First-principles data

RPBE ΔSCF on r2SCAN+rVV10 geometries run on bare, distorted (100) surface of cubic TaN, surface Ta atom (bonded to H and 5 N; 0.5 Å below the adsorbate-free surface's top heavy atom) beside adsorbed atomic H, adsorbed at a surface density of 0.65 × 10¹⁴ per cm² (remark: its lab check passed, but had no case like this; the thin slab distorts; the surface is metastable, as it has a lower form; the slab is probably too thin, so it may be 0.4 eV off) finished: Ta 4f7/2 BE shift from the substrate signal = -0.36 eV
r2SCAN ΔSCF on r2SCAN+rVV10 geometries run on bare C54-TiSi2(001), Ta atom (bonded to 4 N, and to 2 Si of the surface) of intact adsorbed Ta(NtBu)(NEt2)3, coverage 0.64 per nm² (remark: not checked against measurements; the thin slab distorts; the surface is metastable, as it has a lower form; partly dissociated, with a bond stretched by over 18%; at best metastable, as a reacted form is lower; a bond of the surface opens; less sure for a transition metal in a compound) finished: core-level Ta 4f7/2 binding-energy shift (relative to Ta bonded to 4 N in gaseous Ta(NtBu)(NEt2)3, after adding the adsorbate-free surface's work function) = -1.14 eV, initial-state part of the Ta 4f7/2 shift (relative to Ta bonded to 4 N in gaseous Ta(NtBu)(NEt2)3, after adding the adsorbate-free surface's work function) = 1.26 eV, final-state (screening) part of the Ta 4f7/2 shift (relative to Ta bonded to 4 N in gaseous Ta(NtBu)(NEt2)3, after adding the adsorbate-free surface's work function) = -2.40 eV
r2SCAN ΔSCF on r2SCAN+rVV10 geometries run on bare MgO(100), Ta atom (bonded to 5 Cl, and to O of the surface) of intact adsorbed TaCl5, coverage 0.71 per nm² (remark: not checked against measurements; a bond of the surface opens; less sure, as electrons probably drifted into a level that the hole pulls down; less sure for a transition metal in a compound) finished: tantalum 4f7/2 core-electron binding energy shift (ΔCEBE) from Ta bonded to 5 Cl in gaseous TaCl5 = -2.57 eV, Ta 4f7/2 BE shift due to final-state effects, referenced to Ta with 5 bonded Cl neighbors in TaCl5 vapor = -1.26 eV
PBEsol ΔSCF on r2SCAN+rVV10 geometries run on a-Ta2O5 (4.7 OH/nm²), surface Ta atom (bonded to 5 O, and to O of the adsorbate; 3.8 Å below the adsorbate-free surface's top heavy atom) beside intact adsorbed MeOH, adsorbed at a surface density of 0.79 × 10¹⁴ per cm² (remark: its lab check passed, but had no case like this; one small patch, and a learned potential made the glass; the surface is metastable, as it has a lower form; less sure for a transition metal in a compound) finished: Ta 4f7/2 BE shift from the substrate signal = -0.20 eV
HSE06 ΔSCF on r2SCAN+rVV10 geometries run on surface-hydroxylated m-ZrO2(-111) (4.5 OH_br/nm²), Ta atom (bonded to 5 N, and to O of the surface) of intact adsorbed Ta(NMe2)5, adsorbed at a surface density of 0.75 × 10¹⁴ per cm² (remark: not checked against measurements; at best metastable, as a reacted form is lower; a bond of the surface opens; less sure for a transition metal in a compound) finished: core-level Ta 4f7/2 binding-energy shift relative to Ta bonded to 5 N in gaseous Ta(NMe2)5 = -0.81 eV
PBEsol ΔSCF on r2SCAN+rVV10 geometries run on hydroxylated m-HfO2(-111) with terminal and bridging OH coverages of 2.3 and 2.3 nm⁻², Ta atom (bonded to 5 F, and to 2 O of the surface) of intact adsorbed TaF5, adsorbed at a surface density of 0.76 × 10¹⁴ per cm² (remark: not checked against measurements; partly dissociated, with a bond stretched by over 18%; a bond of the surface opens; less sure for a transition metal in a compound) finished: tantalum 4f7/2 core-electron binding energy shift (ΔCEBE) from Ta bonded to 5 F in gaseous TaF5 = -3.18 eV
PBEsol ΔSCF on r2SCAN+rVV10 geometries run on bare, unpassivated (100) TiN, Ta atom (in C12H29N3Ta; bonded to 3 N, and to N of the surface) of the adsorbed product of the step Ta(NtBu)(NEt2)3 → Ta(NtBu)(NEt2)2* + NEt2*, adsorbed at a surface density of 0.86 × 10¹⁴ per cm² (remark: not checked against measurements; the product may have lower forms; less sure for a transition metal in a compound) finished: core-level Ta 4f7/2 binding-energy shift (relative to Ta bonded to 4 N in gaseous Ta(NtBu)(NEt2)3, after adding the adsorbate-free surface's work function) = -1.78 eV